Calculated properties

GGA-PBEsol predicts that Ga₅BAs₆ [Pmm2] has an average volume per atom of 21 Å³/atom.